DFT results

Co2FeSi6 [P-3m1, no. 164]; PBEsol; density of states within about 0.2 eV of the Fermi level: 0.520 states/eV per atom
vanadium disulfide (VS2) [P-3m1, no. 164], 2D sheet, 1 layer; LDA; density of states within about 0.2 eV of the Fermi level: 0.763 states/eV per atom
lutetium nickel borocarbide (LuNi2B2C) [I4/mmm, no. 139], (100) surface, 3.4 Å film; r2SCAN; density of states within about 0.2 eV of the Fermi level: 0.487 states/eV per atom
rutile vanadium dioxide(100) surface, 9.1 Å film; PBEsol; density of states within about 0.2 eV of the Fermi level: 0.415 states/eV per atom; spin polarisation near the Fermi level: 87.27 %; largest spin moment on one atom: 1.338 μB
rock-salt niobium carbide(110) surface, 7.9 Å film; r2SCAN; density of states within about 0.2 eV of the Fermi level: 0.446 states/eV per atom
CoTi, (110)-oriented slab, about 8 Å thick; revPBE; density of states within about 0.2 eV of the Fermi level: 0.855 states/eV per atom
N5NbTi2Zr2(100) surface [C2/m, no. 12], 17.9 Å film; PBEsol; density of states within about 0.2 eV of the Fermi level: 0.392 states/eV per atom
rutile-type ruthenium dioxide(001) surface, 6.2 Å film; PBE; density of states within about 0.2 eV of the Fermi level: 0.585 states/eV per atom
alpha-Sr2VO4 [I4/mmm], (001) surface, 12.8 Å film; PBE; density of states within about 0.2 eV of the Fermi level: 0.372 states/eV per atom; spin polarisation near the Fermi level: 84.29 %; largest spin moment on one atom: 0.587 μB
MnP-type molybdenum monoarsenide; PBE; density of states within about 0.2 eV of the Fermi level: 0.567 states/eV per atom
Rh2TiW(110) surface [P4/mmm, no. 123], 3.9 Å film; r2SCAN (remark: doubtful); density of states within about 0.2 eV of the Fermi level: 0.520 states/eV per atom
CoCu [P-6m2, no. 187]; RPBE; density of states within about 0.2 eV of the Fermi level: 0.950 states/eV per atom; mean Fermi velocity: 3.322 10⁵ m/s; spin polarisation near the Fermi level: -65.70 %; largest spin moment on one atom: 1.651 μB